Calculations on a neutral V_Sn center in ZnSnO3 (R32) (vs. pure elements, 40 atoms/cell) with DFT (PBEsol) yield a formation energy E_f of 9.84 eV.